Computed values

When the gas-phase protolysis Ti(N(CH3)2)3Cp + HCOOH → Ti(N(CH3)2)3(HCOO) + CpH is calculated with ωB97X-D3(BJ), the entropy of the singlet transition state relative to the separated reactants at 298 K and 1 bar is -178.7 J/(mol K) and the vibrational zero-point component of Δ‡H on the singlet PES referenced to the separated reactants is -12.5 kJ mol⁻¹.
When the gas-phase addition MoOCl3 + SiH2Cl2 → Mo(SiH2ClO)Cl4 is calculated with ωB97X-D3(BJ), the ΔS‡(298 K, 1 bar) relative to separated reactants on the doublet surface is -190.3 J/(mol K) and the ZPE(TS) − ΣZPE(isolated reactants) for the doublet path is 4.1 kJ mol⁻¹.
We ran ωB97X-D3(BJ) on the gas-phase protolysis Mo(CH2CHCH2)Cp(CO)2 + (CH3)3CNH2 → Mo((CH3)3CNH)Cp(CO)2 + CH3CHCH2 and found that its entropy of the singlet transition state relative to the separated reactants at 298 K and 1 bar is -183.5 J/(mol K) and its vibrational zero-point component of Δ‡H on the singlet PES referenced to the separated reactants is -9.5 kJ mol⁻¹.
We ran ωB97X-D3(BJ) on the vapor-phase ligand metathesis of Pt(CH₂CHCH₂)₂ with Ga(CH₃)₃ giving Pt(CH₂CHCH₂)(CH₃) and Ga(CH₂CHCH₂)(CH₃)₂ and found that its entropy of the singlet transition state relative to the separated reactants at 298 K and 1 bar is -195.3 J/(mol K) and its vibrational zero-point component of Δ‡H on the singlet PES referenced to the separated reactants is 6.9 kJ mol⁻¹.
We ran ωB97X-D3(BJ) on the vapor-phase ligand metathesis of Ti(CH₃)Cl₃ with SiH₂I₂ giving Ti(CH₃)Cl₂I and SiH₂ClI and found that its entropy of the singlet transition state relative to the separated reactants at 298 K and 1 bar is -179.7 J/(mol K) and its vibrational zero-point component of Δ‡H on the singlet PES referenced to the separated reactants is 3.9 kJ mol⁻¹.
When the vapor-phase oxidative addition (OA) step IrCl₃ + H₂O → IrH(OH)Cl₃ is calculated with ωB97X-D3(BJ), the entropy of activation along the spin-triplet route from free reactants at 298 K (1 bar standard state) is -150.5 J/(mol K) and the ZPE(TS) − ZPE(separated reactants) for the triplet channel is -2.0 kJ mol⁻¹.
When the homogeneous gas reaction OsO₄ + CH₃OH → OsO₃(CH₃O)(OH) (addition route) is calculated with ωB97X-D3(BJ), the entropy of the singlet transition state relative to the separated reactants at 298 K and 1 bar is -149.7 J/(mol K) and the vibrational zero-point component of Δ‡H on the singlet PES referenced to the separated reactants is -4.1 kJ mol⁻¹.
We ran ωB97X-D3(BJ) on the gas-phase protolysis MoCp2Cl2 + N2H4 → Mo(NH2NH)CpCl2 + CpH and found that its entropy of the singlet transition state relative to the separated reactants at 298 K and 1 bar is -197.8 J/(mol K) and its vibrational zero-point component of Δ‡H on the singlet PES referenced to the separated reactants is -7.0 kJ mol⁻¹.
We ran ωB97X-D3(BJ) on the gas-phase ligand exchange Ir(hfac)(CO)₂ + Al(CH₃)₃ → Ir(CH₃)(CO)₂ + Al(hfac)(CH₃)₂ (hfac: hexafluoroacetylacetonate) and found that its entropy of the singlet transition state relative to the separated reactants at 298 K and 1 bar is -198.1 J/(mol K) and its vibrational zero-point component of Δ‡H on the singlet PES referenced to the separated reactants is 4.6 kJ mol⁻¹.
We ran ωB97X-D3(BJ) on the abstraction reaction Al(C₂H₅)₃ + H → Al(CH₃CH)(C₂H₅)₂ + H₂ in the gas phase and found that its ΔS‡(298 K, 1 bar) relative to separated reactants on the doublet surface is -83.7 J/(mol K) and its ZPE(TS) − ΣZPE(isolated reactants) for the doublet path is -6.1 kJ mol⁻¹.
We ran ωB97X-D3(BJ) on the gas-phase protolysis Al(C2H5)3 + PH3 → Al(C2H5)2(PH2) + C2H6 and found that its entropy of the singlet transition state relative to the separated reactants at 298 K and 1 bar is -154.8 J/(mol K) and its vibrational zero-point component of Δ‡H on the singlet PES referenced to the separated reactants is 4.1 kJ mol⁻¹.
When the gas-phase abstraction WH2Cp2 + O → WHCp2 + OH is calculated with ωB97X-D3(BJ), the entropy of activation along the spin-triplet route from free reactants at 298 K (1 bar standard state) is -97.3 J/(mol K) and the ZPE(TS) − ZPE(separated reactants) for the triplet channel is -5.9 kJ mol⁻¹.